Calculated properties

Formula; Space group; Method; Result; observed
LiPbVO5; C2/c; r2SCAN; "electron mass 6° off the c-axis 0.77 m_e; electron effective mass m* along a direction tilted 6° from the reciprocal axis a* 1.3 m_e; electron m* (∥ b) 1.7 m_e"; -
Cs8O3Cl2; C2/m, monoclinic; r2SCAN+rVV10; "electron effective mass along a direction 27° from the reciprocal axis c* 0.50 m_e; electron effective mass perpendicular to that direction 0.46 m_e"; -
alpha-cristobalite SiO2; P41212; r2SCAN; "electron effective mass in the ab plane 0.55 m_e; electron mass parallel to the c-axis 0.54 m_e"; SiO2 (amorphous): electron mass = 0.5 m_e (film, tunnelling effective mass, thermally grown thin oxide, Fowler-Nordheim tunnelling)
EuHAt; P4/nmm, tetragonal; r2SCAN+rVV10; "electron effective mass in the ab plane 0.60 m_e; electron mass parallel to the c-axis 0.34 m_e"; -
C20H40Ag2N2O6S8; P-1, triclinic; r2SCAN+rVV10; "electron effective mass along a direction 13° from [100] 10 m_e; electron mass 5° off the [111] direction 15 m_e"; -
LiPb2YSe4; P2/m, monoclinic; r2SCAN+rVV10; "electron m* (∥ b) 0.21 m_e; electron effective mass along a direction 11° from the reciprocal axis c* 1.1 m_e; electron effective mass along a direction 11° from [100] 4.9 m_e"; -
Y3O3Te; R-3, rhombohedral; r2SCAN; "electron effective mass in the ab plane 0.54 m_e; electron mass parallel to the c-axis 2.5 m_e"; -
Ga2AsSe4; P4/nnc; r2SCAN+rVV10; "electron effective mass in the ab plane 0.46 m_e; electron mass parallel to the c-axis 0.38 m_e"; -
Ni2P2O7; C2/m, monoclinic; r2SCAN+U; "electron effective mass along a direction 30° from [100] 2.4 m_e; electron m* (∥ b) 20 m_e"; -
LiGd2AsS2; Immm, orthorhombic; r2SCAN; "electron effective mass along a 0.22 m_e; electron mass parallel to the c-axis 0.41 m_e; electron m* (∥ b) 1.4 m_e"; -
YbReN3; C2/c; r2SCAN; "electron mass 6° off the [10−1] direction 1.0 m_e; electron m* (∥ b) 2.0 m_e; electron mass 26° off the [101] direction 2.4 m_e"; -
FrFeTe2; Immm, orthorhombic; r2SCAN+rVV10; "electron effective mass along a 1.7 m_e; electron mass parallel to the c-axis 1.9 m_e; electron m* (∥ b) 3.3 m_e"; -
BiGaAl2O6; C2/c, monoclinic; r2SCAN; "electron mass 15° off the [101] direction 0.82 m_e; electron mass 7° off the [10−1] direction 1.5 m_e; electron m* (∥ b) 6.2 m_e"; -
Y2SiO4S; Pbcm, orthorhombic; r2SCAN; "electron m* (∥ b) 0.43 m_e; electron effective mass along a 0.99 m_e; electron mass parallel to the c-axis 2.0 m_e"; -
Cs3La2US6; C2/m, monoclinic; r2SCAN+rVV10; "electron effective mass along a 0.50 m_e; electron m* (∥ b) 0.55 m_e; conduction-band effective mass normal to the (001) plane 0.62 m_e"; -
C14H18MgO6; P21/c; r2SCAN+rVV10; "electron m* (∥ b) 3.4 m_e; electron effective mass along a direction 9° from [100] 7.5 m_e; electron effective mass along a direction 9° from the reciprocal axis c* 20 m_e"; -
Rb3PO4; Pnma, orthorhombic; r2SCAN; "electron mass parallel to the c-axis 0.51 m_e; electron effective mass along a 0.53 m_e; electron m* (∥ b) 0.54 m_e"; -
defect chalcopyrite HgAl2Se4; I-4; r2SCAN; "electron effective mass in the ab plane 0.18 m_e; electron mass parallel to the c-axis 0.33 m_e"; -
Rb2B2P2O9; P-1, triclinic; r2SCAN; "m_e* at 19° from the (010) plane normal 0.47 m_e; electron mass 18° off the c-axis 0.54 m_e; electron effective mass along a direction 12° from [100] 0.56 m_e"; -
Na3NdAc2Te6; C2/m, monoclinic; r2SCAN+rVV10; "electron m* (∥ b) 0.41 m_e; electron effective mass along a direction 23° from the reciprocal axis c* 0.46 m_e; effective mass of electrons in the [10−1] direction 0.56 m_e"; -
BiCoIrO6; P42nm, tetragonal; r2SCAN+U; "electron effective mass in the ab plane 0.38 m_e; electron mass parallel to the c-axis 0.18 m_e"; -
Cu2CdGeSeS3; Cm, monoclinic; r2SCAN; "electron effective mass along a direction 7° from the reciprocal axis c* 0.12 m_e; electron effective mass along a direction 7° from [100] 0.14 m_e; electron m* (∥ b) 0.15 m_e"; -
Ba4YMo3O12; Immm, orthorhombic; r2SCAN+U; electron effective mass along a 0.80 m_e; -
K2GaI5; I4mm, tetragonal; r2SCAN+rVV10; "electron effective mass in the ab plane 0.37 m_e; electron mass parallel to the c-axis 1.3 m_e"; -
Fr2VOF4·H2O; C2/c, monoclinic; r2SCAN+U; "electron mass 18° off the c-axis 4.4 m_e; electron effective mass m* along a direction tilted 18° from the reciprocal axis a* 7.0 m_e"; -
hexagonal Na3Bi; P63/mmc; r2SCAN+rVV10; "electron effective mass in the ab plane 0.050 m_e; electron mass parallel to the c-axis 0.072 m_e"; -
Sr2(CN2)ICl; Cm, monoclinic; r2SCAN; "electron m* (∥ b) 0.41 m_e; electron effective mass along a direction 17° from the reciprocal axis c* 0.45 m_e; electron effective mass along a direction 17° from [100] 0.64 m_e"; -
CaCuScTeSe2; Cmcm, orthorhombic; r2SCAN; "electron effective mass along a 0.39 m_e; electron mass parallel to the c-axis 1.8 m_e; electron m* (∥ b) 2.9 m_e"; -
TlOsTaO6; Cm; r2SCAN; "electron effective mass along a direction 15° from the reciprocal axis c* 3.7 m_e; electron m* (∥ b) 5.4 m_e; electron effective mass along a direction 15° from [100] 26 m_e"; -
RbH2PO3S; Cm, monoclinic; r2SCAN; "electron mass 14° off the [10−1] direction 0.40 m_e; electron effective mass perpendicular to that direction 0.48 m_e"; -
GdC6N9; Cmcm; r2SCAN; electron effective mass along a 37 m_e; -
C16H24Mn2N2O10; P-1, triclinic; r2SCAN+rVV10; "electron mass 7° off the [110] direction 2.1 m_e; electron mass 21° off the [1−10] direction 5.7 m_e; electron effective mass along a direction 9° from the reciprocal axis c* 25 m_e"; -